Formula  Symmetry  Functional  Atomic volume [A^3/atom]
orthorhombic In2Al3AsSb4  No. 44  PBE+D3  30.7